Task: estimate the r2SCAN shifted to the HSE06 gap result for ZnAuF6 (space group R-3).
Answer: refractive index at long wavelengths 1.94, electronic permittivity 3.78, refractive index at 589 nm 2.15, birefringence at long wavelengths 0.140, birefringence at 589 nm 0.321 and onset of direct absorption at 1 per μm 2.39 eV

Task: estimate the r2SCAN shifted to the HSE06 gap result for MgAgP (space group F-43m).
Answer: refractive index at long wavelengths 3.33, electronic permittivity 11.1, refractive index at 589 nm 3.75, onset of direct absorption at 1 per μm 0.78 eV, computed onset above band gap 0.04 eV and onset of direct absorption at 10 per μm 2.01 eV

Q: What does r2SCAN shifted to the HSE06 gap give for RaPt2S4 (space group P21/m)?
A: The refractive index at long wavelengths is 2.79, the electronic permittivity is 7.81, the refractive index at 589 nm is 3.16, the birefringence at long wavelengths is 0.247, the birefringence at 589 nm is 0.498 and the onset of direct absorption at 1 per μm is 2.31 eV.

Task: estimate the r2SCAN+U shifted to the HSE06 gap result for orthorhombic MgMnSiO4 (space group Pnma).
Answer: refractive index at long wavelengths 1.70, electronic permittivity 2.89, refractive index at 589 nm 1.72, birefringence at long wavelengths 0.004, birefringence at 589 nm 0.005 and Abbe number 59

Task: estimate the r2SCAN shifted to the HSE06 gap result for RbK2Cu3P2 (space group R-3m).
Answer: refractive index at long wavelengths 2.58, electronic permittivity 6.63, refractive index at 589 nm 3.22, birefringence at long wavelengths 0.218, birefringence at 589 nm 0.745 and onset of direct absorption at 1 per μm 2.10 eV

Q: What does r2SCAN shifted to the HSE06 gap give for monoclinic Zn2Si2AsP3 (space group C2)?
A: The refractive index at long wavelengths is 3.06, the electronic permittivity is 9.37, the refractive index at 589 nm is 3.38, the birefringence at long wavelengths is 0.015, the birefringence at 589 nm is 0.038 and the onset of direct absorption at 1 per μm is 2.84 eV.

Q: What does r2SCAN shifted to the HSE06 gap give for KTP-type TlTiO(PO4)?
A: The refractive index at long wavelengths is 2.02, the electronic permittivity is 4.09, the refractive index at 589 nm is 2.09, the birefringence at long wavelengths is 0.053, the birefringence at 589 nm is 0.064 and the Abbe number is 21.

Task: estimate the r2SCAN shifted to the HSE06 gap result for orthorhombic CuPdO2 (space group Pmna).
Answer: refractive index at long wavelengths 2.69, electronic permittivity 7.21, refractive index at 589 nm 2.92, birefringence at long wavelengths 0.256, birefringence at 589 nm 0.317 and Abbe number 7.9